Relaxed structures from a DFT study of an As vacancy near the interface of pseudomorphic Al0.25Ga0.75As on GaAs(001)

They can include metastable forms and reference structures, such as a clean host or a free molecule. Learned potentials proposed many of the starting structures, and made any amorphous part.

A periodic cell (Al24As191Ga168, charge +3), relaxed in HSE06:
383
Lattice="11.3359 11.3359 0 -11.3359 11.3359 0 0 0 34.0223" pbc="T T T"
As 1.415 1.416 0.705
As -1.416 4.253 0.704
As 4.253 4.255 0.703
As -4.253 7.084 0.704
As 1.416 7.085 0.703
As 7.083 7.084 0.702
As -7.084 9.921 0.704
As -1.415 9.922 0.702
As 4.253 9.921 0.701
As 9.919 9.92 0.703
As -4.252 12.753 0.703
As 1.415 12.752 0.703
As 7.081 12.75 0.703
As -1.416 15.59 0.701
As 4.252 15.589 0.702
As 1.413 18.418 0.703
Ga -0.001 2.835 2.127
Ga -2.835 5.669 2.126
Ga 2.834 5.669 2.126
Ga -5.668 8.502 2.126
Ga 0 8.504 2.125
Ga 5.668 8.503 2.124
Ga -8.502 11.336 2.127
Ga -2.834 11.337 2.125
Ga 2.834 11.336 2.124
Ga 8.501 11.336 2.125
Ga -5.668 14.171 2.126
Ga -0.001 14.171 2.124
Ga 5.666 14.17 2.125
Ga -2.834 17.004 2.124
Ga 2.833 17.003 2.125
Ga -0.001 19.838 2.125
As -1.417 1.416 3.536
As -4.253 4.252 3.535
As 1.416 4.253 3.536
As -7.085 7.085 3.535
As -1.416 7.085 3.536
As 4.252 7.085 3.536
As -9.921 9.92 3.536
As -4.252 9.921 3.536
As 1.416 9.921 3.535
As 7.083 9.92 3.536
As -7.084 12.753 3.536
As -1.416 12.753 3.535
As 4.251 12.752 3.536
As -4.252 15.589 3.536
As 1.415 15.588 3.536
As -1.417 18.421 3.536
Ga -0.001 0 4.953
Ga -2.835 2.835 4.951
Ga 2.834 2.835 4.952
Ga -5.669 5.668 4.952
Ga -0.001 5.669 4.953
Ga 5.668 5.669 4.953
Ga -8.502 8.502 4.951
Ga -2.834 8.503 4.951
Ga 2.834 8.503 4.951
Ga 8.501 8.502 4.951
Ga -5.668 11.337 4.953
Ga 0 11.337 4.952
Ga 5.667 11.337 4.953
Ga -2.834 14.171 4.951
Ga 2.833 14.17 4.951
Ga -0.001 17.004 4.953
As 1.417 1.418 6.366
As -1.418 4.252 6.366
As 4.25 4.251 6.366
As -4.251 7.086 6.365
As 1.417 7.086 6.366
As 7.085 7.086 6.366
As -7.085 9.919 6.366
As -1.417 9.92 6.365
As 4.25 9.92 6.366
As 9.918 9.919 6.366
As -4.251 12.754 6.366
As 1.417 12.754 6.366
As 7.084 12.754 6.366
As -1.418 15.587 6.366
As 4.25 15.587 6.365
As 1.417 18.421 6.366
Ga -0.001 2.835 7.779
Ga -2.835 5.669 7.779
Ga 2.833 5.669 7.779
Ga -5.668 8.502 7.779
Ga 0 8.503 7.779
Ga 5.667 8.503 7.779
Ga -8.502 11.336 7.779
Ga -2.834 11.336 7.779
Ga 2.833 11.337 7.779
Ga 8.501 11.336 7.779
Ga -5.668 14.17 7.779
Ga 0 14.17 7.779
Ga 5.667 14.171 7.779
Ga -2.834 17.004 7.779
Ga 2.834 17.004 7.779
Ga -0.001 19.838 7.779
As -1.418 1.418 9.196
As -4.252 4.252 9.196
As 1.416 4.252 9.196
As -7.085 7.085 9.196
As -1.418 7.086 9.196
As 4.25 7.086 9.196
As -9.919 9.919 9.196
As -4.251 9.919 9.196
As 1.416 9.92 9.196
As 7.084 9.92 9.196
As -7.085 12.753 9.196
As -1.417 12.753 9.196
As 4.25 12.754 9.196
As -4.251 15.587 9.196
As 1.417 15.587 9.196
As -1.417 18.421 9.196
Ga -0.001 0 10.605
Ga -2.835 2.835 10.606
Ga 2.834 2.835 10.605
Ga -5.668 5.668 10.607
Ga -0.001 5.669 10.606
Ga 5.668 5.669 10.605
Ga -8.502 8.502 10.606
Ga -2.834 8.502 10.607
Ga 2.833 8.504 10.606
Ga 8.501 8.502 10.605
Ga -5.668 11.336 10.606
Ga -0.001 11.336 10.608
Ga 5.666 11.337 10.606
Ga -2.833 14.17 10.606
Ga 2.834 14.171 10.608
Ga 0 17.003 10.606
As 1.416 1.417 12.024
As -1.419 4.253 12.026
As 4.251 4.252 12.025
As -4.251 7.085 12.027
As 1.415 7.087 12.026
As 7.085 7.085 12.026
As -7.084 9.918 12.026
As -1.418 9.919 12.028
As 4.25 9.92 12.027
As 9.918 9.919 12.025
As -4.25 12.752 12.026
As 1.417 12.753 12.027
As 7.083 12.755 12.026
As -1.417 15.587 12.027
As 4.251 15.588 12.028
As 1.418 18.419 12.026
Ga -0.001 2.834 13.43
Ga -2.835 5.669 13.436
Ga 2.835 5.673 13.43
Ga -5.668 8.502 13.436
Ga 0 8.503 13.437
Ga 5.668 8.503 13.433
Ga -8.502 11.336 13.43
Ga -2.834 11.336 13.437
Ga 2.833 11.337 13.436
Ga 8.497 11.335 13.43
Ga -5.664 14.172 13.43
Ga 0 14.169 13.436
Ga 5.667 14.17 13.437
Ga -2.834 17.004 13.433
Ga 2.834 17.004 13.437
Ga -0.002 19.834 13.43
As -4.253 4.254 14.86
As 1.415 4.256 14.852
As -7.082 7.084 14.86
As -1.421 7.087 14.86
As 4.25 7.087 14.857
As -4.249 9.916 14.86
As 1.414 9.921 14.859
As 7.084 9.92 14.857
As -7.081 12.752 14.852
As -1.415 12.751 14.859
As 4.248 12.755 14.859
As 9.914 12.755 14.852
As -4.25 15.586 14.857
As 1.419 15.585 14.858
As -1.417 18.42 14.857
As 1.419 21.251 14.852
Ga 2.845 2.846 16.244
Ga 11.324 11.324 16.243
Ga -5.669 5.668 16.272
Ga 0 5.671 16.26
Ga 5.674 5.674 16.257
Ga -2.834 8.503 16.274
Ga 2.838 8.51 16.262
Ga 8.496 8.497 16.26
Ga -5.666 11.337 16.26
Ga 0 11.336 16.271
Ga 5.66 11.332 16.261
Ga -2.826 14.175 16.262
Ga 2.832 14.169 16.271
Ga 8.499 14.17 16.261
Ga -0.005 16.997 16.261
Ga 2.833 19.836 16.261
As 1.415 1.416 17.653
As -1.424 4.259 17.689
As 4.253 4.254 17.686
As -4.252 7.084 17.698
As 1.405 7.099 17.683
As 7.084 7.085 17.692
As -7.078 9.913 17.688
As -1.417 9.919 17.696
As 4.249 9.923 17.694
As 9.918 9.919 17.688
As -4.238 12.742 17.683
As 1.416 12.752 17.691
As 7.07 12.763 17.683
As -1.414 15.585 17.694
As 4.251 15.587 17.694
As 1.426 18.407 17.683
Ga 0.009 2.824 19.046
Ga -8.513 11.346 19.046
Ga -2.836 5.671 19.111
Ga 2.853 5.71 19.068
Ga -5.665 8.501 19.111
Ga 0.001 8.512 19.111
Ga 5.667 8.503 19.094
Ga -2.825 11.337 19.111
Ga 2.83 11.34 19.103
Ga 8.466 11.323 19.072
Ga -5.627 14.19 19.068
Ga 0.003 14.166 19.103
Ga 5.655 14.167 19.109
Ga -2.833 17.003 19.094
Ga 2.83 16.992 19.109
Ga -0.015 19.803 19.072
As -1.445 1.464 20.508
As 1.372 4.283 20.5
As -1.417 7.086 20.535
As 4.254 7.091 20.537
As -9.873 9.892 20.508
As -4.251 9.919 20.535
As 1.413 9.928 20.533
As 7.077 9.921 20.535
As -7.054 12.71 20.5
As -1.408 12.75 20.533
As 4.244 12.752 20.533
As -4.245 15.59 20.537
As 1.416 15.581 20.533
As 7.076 15.592 20.532
As -1.416 18.414 20.535
As 4.256 18.413 20.531
Ga 3.148 3.149 21.629
Al 11.006 11.007 21.622
Al 5.694 5.695 21.936
Ga 2.84 8.525 21.94
Ga 8.472 8.472 21.933
Al 5.646 11.329 21.94
Ga -2.811 14.176 21.94
Al -0.007 16.982 21.94
Al 0.011 5.717 21.967
Ga -2.824 8.513 21.956
Al -5.62 11.348 21.967
Al 0.004 11.341 21.954
Ga 2.828 14.164 21.953
Ga 8.439 14.159 21.965
Al 5.658 16.995 21.957
Ga 2.821 19.776 21.965
As -1.45 4.28 23.335
As -7.057 9.887 23.335
As 4.279 4.28 23.415
As -4.252 7.084 23.358
As 1.411 7.12 23.371
As 7.082 7.083 23.391
As -1.411 9.926 23.373
As 4.248 9.926 23.376
As 9.893 9.894 23.419
As -4.215 12.749 23.372
As 1.414 12.751 23.374
As 7.042 12.751 23.374
As -1.411 15.584 23.376
As 4.248 15.584 23.372
As 1.415 18.38 23.375
Ga -2.866 5.702 24.826
Ga 2.82 5.731 24.784
Ga -5.634 8.471 24.826
Ga -0.006 8.525 24.813
Ga 5.657 8.511 24.795
Ga -2.811 11.33 24.813
Ga 2.828 11.342 24.799
Ga 8.439 11.346 24.786
Ga -5.605 14.157 24.784
Ga 0.005 14.165 24.799
Ga 5.642 14.176 24.813
Ga -2.825 16.994 24.795
Ga 2.84 16.979 24.813
Ga 0.009 19.776 24.786
Ga -0.322 3.151 25.119
Ga -8.186 11.015 25.119
As 1.458 4.283 26.25
As -1.414 7.092 26.224
As 4.254 7.09 26.224
As -4.245 9.923 26.224
As 1.416 9.928 26.223
As 7.076 9.917 26.225
As 4.244 12.75 26.224
As 9.882 12.709 26.249
As -7.054 12.795 26.25
As -1.408 12.753 26.223
As -4.247 15.591 26.224
As 1.413 15.581 26.224
As 7.074 15.588 26.221
As -1.42 18.413 26.225
As 4.251 18.411 26.221
As 1.372 21.219 26.249
Al 5.668 5.668 27.638
Ga 2.83 8.514 27.646
Ga 8.499 8.5 27.644
Al 0.002 11.339 27.648
Al 5.657 11.339 27.642
Ga -2.823 14.167 27.646
Al 0.002 16.994 27.642
Al 0.01 0.011 27.69
Ga 2.821 2.822 27.709
Al -5.669 5.667 27.657
Al -0.012 5.702 27.677
Ga -2.833 8.504 27.662
Al -5.635 11.325 27.677
Ga 2.83 14.167 27.652
Ga 8.461 14.19 27.688
Ga 2.853 19.798 27.688
As 1.411 1.412 29.093
As -1.415 4.257 29.063
As 4.258 4.259 29.061
As -4.254 7.083 29.058
As 1.423 7.096 29.067
As 7.081 7.082 29.05
As -7.08 9.922 29.063
As -1.412 9.925 29.058
As 4.253 9.922 29.055
As 9.917 9.918 29.056
As 7.068 12.741 29.069
As -4.241 12.76 29.067
As 1.414 12.751 29.059
As -1.415 15.59 29.055
As 4.25 15.587 29.056
As 1.404 18.405 29.069
Ga -0.012 2.846 30.509
Ga -2.839 5.675 30.494
Ga 2.833 5.672 30.492
Ga -5.662 8.498 30.494
Ga -0.004 8.51 30.492
Ga 5.667 8.502 30.479
Ga -8.491 11.325 30.509
Ga -2.827 11.333 30.492
Ga 2.833 11.337 30.483
Ga 8.501 11.336 30.491
Ga -5.665 14.17 30.492
Ga 0 14.169 30.483
Ga 5.659 14.175 30.493
Ga -2.834 17.004 30.479
Ga 2.838 16.996 30.493
Ga -0.001 19.838 30.491
As -4.254 4.253 31.898
As 1.417 4.257 31.902
As -7.084 7.083 31.898
As -1.415 7.085 31.898
As 4.255 7.085 31.895
As -4.252 9.922 31.898
As 1.417 9.924 31.897
As 7.082 9.918 31.894
As 4.25 12.75 31.897
As 9.916 12.75 31.902
As -7.08 12.754 31.902
As -1.413 12.754 31.897
As -4.252 15.593 31.895
As 1.412 15.587 31.897
As -1.419 18.419 31.894
As 1.413 21.253 31.902
Al 0 0.001 33.322
Ga 2.834 2.835 33.324
Al -5.668 5.669 33.319
Al -0.002 5.672 33.321
Al 5.668 5.669 33.316
Ga -2.834 8.503 33.321
Ga 2.834 8.503 33.317
Ga 8.501 8.502 33.318
Al -5.665 11.335 33.321
Al 0 11.337 33.317
Al 5.668 11.336 33.315
Ga -2.834 14.171 33.317
Ga 2.833 14.17 33.319
Ga 8.497 14.172 33.324
Al -0.001 17.005 33.315
Ga 2.835 19.834 33.324

A periodic cell (Al24As191Ga168, charge +2, net moment 1 μB), relaxed in HSE06:
383
Lattice="11.3359 11.3359 0 -11.3359 11.3359 0 0 0 34.0223" pbc="T T T"
As 1.414 1.415 0.7
As -1.417 4.252 0.699
As 4.252 4.253 0.698
As -4.254 7.083 0.697
As 1.415 7.084 0.698
As 7.081 7.082 0.696
As -7.084 9.92 0.699
As -1.416 9.921 0.696
As 4.251 9.92 0.695
As 9.918 9.919 0.698
As 7.081 12.75 0.698
As -4.253 12.752 0.698
As 1.413 12.75 0.694
As -1.417 15.588 0.695
As 4.251 15.588 0.696
As 1.413 18.418 0.698
Ga -0.002 2.835 2.122
Ga -2.835 5.668 2.12
Ga 2.833 5.668 2.12
Ga -5.668 8.501 2.12
Ga -0.001 8.503 2.119
Ga 5.667 8.502 2.118
Ga -8.502 11.335 2.121
Ga -2.834 11.336 2.119
Ga 2.832 11.336 2.117
Ga 8.5 11.336 2.12
Ga -5.669 14.17 2.12
Ga -0.001 14.169 2.117
Ga 5.666 14.17 2.119
Ga -2.835 17.003 2.118
Ga 2.833 17.003 2.119
Ga -0.001 19.837 2.12
As -1.418 1.416 3.534
As -4.253 4.252 3.533
As 1.416 4.252 3.534
As -7.085 7.084 3.533
As -1.417 7.085 3.533
As 4.251 7.085 3.533
As -9.921 9.919 3.534
As -4.252 9.92 3.533
As 1.416 9.92 3.532
As 7.083 9.919 3.533
As -7.085 12.753 3.534
As -1.417 12.753 3.532
As 4.25 12.752 3.532
As -4.252 15.588 3.533
As 1.415 15.587 3.532
As -1.418 18.42 3.533
Ga -2.835 2.834 4.95
Ga -8.502 8.502 4.95
Ga -2.834 8.503 4.95
Ga 2.833 8.503 4.949
Ga 8.501 8.502 4.949
Ga -2.834 14.17 4.949
Ga 2.833 14.17 4.949
Ga -0.001 0 4.951
Ga 2.834 2.835 4.95
Ga -5.669 5.668 4.951
Ga -0.001 5.669 4.951
Ga 5.668 5.669 4.951
Ga -5.668 11.336 4.951
Ga 0 11.337 4.95
Ga 5.667 11.336 4.95
Ga -0.001 17.003 4.95
As 1.417 1.418 6.366
As -1.418 4.252 6.366
As 4.251 4.252 6.366
As -4.251 7.086 6.365
As 1.417 7.087 6.366
As 7.085 7.086 6.366
As -7.085 9.919 6.366
As -1.417 9.92 6.366
As 4.25 9.919 6.366
As 9.918 9.919 6.365
As -4.25 12.754 6.366
As 1.417 12.754 6.366
As 7.084 12.754 6.365
As -1.417 15.587 6.366
As 4.25 15.587 6.365
As 1.417 18.421 6.365
Ga 0 2.835 7.781
Ga -2.835 5.669 7.781
Ga 2.834 5.669 7.781
Ga -5.668 8.502 7.781
Ga 0 8.504 7.782
Ga 5.668 8.503 7.781
Ga -8.502 11.337 7.781
Ga -2.833 11.337 7.782
Ga 2.833 11.337 7.781
Ga 8.501 11.337 7.78
Ga -5.668 14.171 7.781
Ga 0 14.17 7.782
Ga 5.667 14.171 7.781
Ga -2.834 17.004 7.781
Ga 2.834 17.004 7.781
Ga 0 19.838 7.78
As -1.418 1.418 9.198
As -4.252 4.252 9.198
As 1.417 4.252 9.198
As -7.085 7.085 9.198
As -1.417 7.086 9.199
As 4.251 7.086 9.199
As -9.919 9.919 9.198
As -4.251 9.919 9.199
As 1.417 9.921 9.2
As 7.084 9.92 9.198
As -7.085 12.754 9.198
As -1.416 12.754 9.2
As 4.25 12.754 9.199
As -4.251 15.588 9.199
As 1.417 15.587 9.199
As -1.417 18.421 9.198
Ga 0 0.001 10.61
Ga -2.834 2.835 10.611
Ga 2.834 2.836 10.611
Ga -5.668 5.669 10.613
Ga 0 5.669 10.611
Ga 5.669 5.67 10.612
Ga -8.502 8.502 10.611
Ga -2.834 8.503 10.613
Ga 2.835 8.504 10.613
Ga 8.502 8.503 10.611
Ga -5.668 11.337 10.611
Ga 0.001 11.338 10.615
Ga 5.668 11.337 10.612
Ga -2.833 14.172 10.613
Ga 2.834 14.171 10.614
Ga 0 17.004 10.612
As 1.417 1.418 12.029
As -1.417 4.253 12.03
As 4.252 4.253 12.03
As -4.251 7.086 12.032
As 1.417 7.087 12.031
As 7.086 7.087 12.032
As -7.084 9.919 12.03
As -1.417 9.92 12.033
As 4.252 9.921 12.033
As 9.919 9.92 12.03
As -4.25 12.753 12.031
As 1.418 12.755 12.036
As 7.084 12.755 12.031
As -1.416 15.588 12.033
As 4.251 15.588 12.033
As 1.418 18.421 12.031
Ga 0 2.835 13.44
Ga -2.834 5.669 13.444
Ga 2.836 5.671 13.441
Ga -5.668 8.503 13.444
Ga 0.001 8.503 13.445
Ga 5.67 8.505 13.444
Ga -8.502 11.337 13.44
Ga -2.834 11.338 13.445
Ga 2.837 11.338 13.448
Ga 8.501 11.336 13.441
Ga -5.665 14.173 13.441
Ga 0.001 14.174 13.448
Ga 5.668 14.17 13.445
Ga -2.832 17.007 13.444
Ga 2.834 17.005 13.445
Ga 0 19.838 13.441
As -1.419 1.42 14.861
As -4.251 4.253 14.866
As 1.417 4.254 14.86
As -7.084 7.085 14.866
As -1.418 7.087 14.866
As 4.251 7.088 14.864
As -9.917 9.918 14.861
As -4.25 9.919 14.866
As 1.417 9.921 14.867
As 7.087 9.922 14.867
As -7.083 12.754 14.86
As -1.417 12.754 14.867
As 4.255 12.755 14.87
As -4.249 15.588 14.864
As 1.418 15.591 14.87
As -1.415 18.424 14.867
Ga 2.838 2.839 16.264
Ga -5.669 5.668 16.278
Ga 0.001 5.669 16.272
Ga 5.674 5.675 16.271
Ga -2.834 8.503 16.28
Ga 2.839 8.508 16.276
Ga 8.502 8.503 16.276
Ga -5.668 11.338 16.271
Ga 0.001 11.338 16.279
Ga 5.673 11.337 16.281
Ga 11.332 11.332 16.263
Ga -2.829 14.176 16.276
Ga 2.834 14.171 16.278
Ga 8.499 14.169 16.274
Ga 0 17.009 16.281
Ga 2.832 19.836 16.274
As 1.417 1.417 17.681
As -1.421 4.256 17.695
As 4.253 4.253 17.694
As -4.252 7.085 17.701
As 1.41 7.092 17.695
As 7.086 7.087 17.7
As -7.08 9.916 17.695
As -1.417 9.92 17.7
As 4.253 9.923 17.702
As 9.923 9.924 17.7
As -4.245 12.747 17.695
As 1.417 12.754 17.698
As 7.091 12.757 17.707
As -1.414 15.59 17.702
As 4.252 15.588 17.699
As 1.42 18.427 17.707
Ga -0.009 2.821 19.079
Ga -2.837 5.669 19.114
Ga 2.853 5.695 19.091
Ga -5.668 8.5 19.114
Ga 0.001 8.51 19.116
Ga 5.673 8.507 19.108
Ga -8.516 11.328 19.079
Ga -2.828 11.338 19.116
Ga 2.833 11.34 19.111
Ga 8.504 11.327 19.115
Ga -5.643 14.189 19.091
Ga 0.003 14.17 19.111
Ga 5.662 14.168 19.113
Ga -2.83 17.009 19.108
Ga 2.832 16.998 19.113
Ga -0.01 19.84 19.114
As 1.376 4.273 20.512
As -1.418 7.086 20.536
As 4.255 7.091 20.541
As -4.251 9.919 20.537
As 1.414 9.927 20.536
As 7.084 9.925 20.542
As -7.065 12.713 20.513
As -1.41 12.751 20.536
As 4.249 12.753 20.537
As -4.246 15.591 20.541
As 1.416 15.586 20.537
As 7.078 15.591 20.534
As -1.412 18.421 20.542
As 4.255 18.414 20.534
As -1.404 1.434 20.551
As -9.902 9.932 20.551
Ga 3.029 3.031 21.734
Al 5.684 5.685 21.942
Ga 2.839 8.521 21.946
Ga 8.502 8.503 21.94
Al 5.657 11.335 21.948
Al 11.3 11.299 21.921
Ga -2.816 14.175 21.946
Ga 8.466 14.156 21.947
Al -0.002 16.993 21.948
Ga 2.82 19.802 21.947
Al 0.007 5.704 21.963
Ga -2.828 8.509 21.956
Al -5.633 11.344 21.963
Al 0.004 11.341 21.954
Ga 2.83 14.167 21.954
Al 5.661 16.997 21.956
As -1.442 4.27 23.335
As -7.067 9.895 23.335
As 4.262 4.263 23.403
As -4.253 7.084 23.361
As 1.413 7.109 23.371
As 7.089 7.09 23.379
As -1.412 9.925 23.371
As 4.251 9.926 23.375
As 9.928 9.929 23.391
As -4.228 12.75 23.371
As 1.415 12.752 23.373
As 7.064 12.751 23.374
As -1.411 15.588 23.375
As 4.249 15.586 23.372
As 1.415 18.401 23.374
Ga -2.854 5.688 24.816
Ga 2.824 5.71 24.785
Ga -5.649 8.482 24.816
Ga -0.004 8.519 24.804
Ga 5.662 8.505 24.79
Ga -2.818 11.333 24.804
Ga 2.83 11.34 24.795
Ga 8.465 11.326 24.78
Ga -5.627 14.16 24.784
Ga 0.003 14.167 24.795
Ga 5.653 14.171 24.8
Ga -2.832 16.998 24.79
Ga 2.834 16.989 24.801
Ga -0.011 19.801 24.781
Ga -0.217 3.022 24.985
Ga -8.316 11.119 24.984
As 1.446 4.257 26.219
As -1.414 7.088 26.216
As 4.253 7.085 26.217
As -4.249 9.922 26.216
As 1.416 9.926 26.218
As 7.076 9.915 26.218
As 9.892 12.71 26.232
As -7.081 12.783 26.218
As -1.411 12.753 26.218
As 4.247 12.75 26.218
As -4.252 15.589 26.217
As 1.413 15.584 26.218
As 7.076 15.587 26.215
As -1.422 18.412 26.218
As 4.25 18.413 26.215
As 1.374 21.228 26.233
Al -0.012 5.678 27.646
Al 5.666 5.667 27.632
Ga -2.835 8.502 27.648
Ga 2.83 8.508 27.636
Ga 8.497 8.498 27.635
Al -5.659 11.325 27.646
Al 0.001 11.338 27.639
Al 5.66 11.336 27.633
Ga -2.83 14.167 27.636
Ga 2.831 14.168 27.64
Al -0.001 16.997 27.633
Al 5.666 17.003 27.644
Al 0.005 0.006 27.669
Ga 2.823 2.824 27.679
Ga 8.477 14.185 27.661
Ga 2.849 19.814 27.662
As 1.417 7.082 29.047
As 7.079 7.08 29.046
As -1.415 9.922 29.049
As 4.252 9.92 29.048
As 9.916 9.917 29.049
As -4.255 12.754 29.047
As -1.417 15.589 29.048
As 4.251 15.587 29.049
As 1.411 1.412 29.075
As -1.415 4.253 29.053
As 4.254 4.255 29.051
As -4.255 7.082 29.05
As -7.084 9.922 29.053
As 7.075 12.743 29.054
As 1.414 12.751 29.051
As 1.406 18.412 29.054
Ga -0.009 2.84 30.492
Ga -2.838 5.671 30.48
Ga 2.83 5.669 30.478
Ga -5.665 8.498 30.48
Ga -0.004 8.502 30.474
Ga 5.665 8.501 30.472
Ga -8.497 11.328 30.492
Ga -2.836 11.333 30.474
Ga 2.832 11.335 30.473
Ga 8.5 11.334 30.479
Ga -5.668 14.167 30.478
Ga -0.002 14.169 30.473
Ga 5.663 14.172 30.478
Ga -2.836 17.002 30.472
Ga 2.836 17 30.478
Ga -0.002 19.837 30.479
As 1.415 4.255 31.894
As -1.415 7.083 31.89
As 4.252 7.082 31.887
As -4.254 9.922 31.89
As 1.414 9.919 31.886
As 7.081 9.918 31.888
As 4.251 12.749 31.888
As 9.916 12.749 31.894
As -7.082 12.752 31.894
As -1.418 12.751 31.886
As -4.255 15.589 31.887
As 1.412 15.588 31.888
As 7.082 15.588 31.889
As -1.419 18.418 31.888
As 4.251 18.419 31.889
As 1.412 21.253 31.894
Al -0.001 -0.001 33.313
Ga 2.833 2.834 33.315
Al -5.669 5.668 33.309
Al -0.002 5.67 33.312
Al 5.666 5.667 33.308
Ga -2.835 8.502 33.31
Ga 2.832 8.501 33.308
Ga 8.5 8.501 33.309
Al -5.667 11.335 33.312
Al -0.003 11.335 33.304
Al 5.667 11.335 33.307
Ga -2.836 14.169 33.308
Ga 2.832 14.169 33.307
Ga 8.498 14.171 33.313
Al -0.002 17.004 33.307
Ga 2.834 19.835 33.314
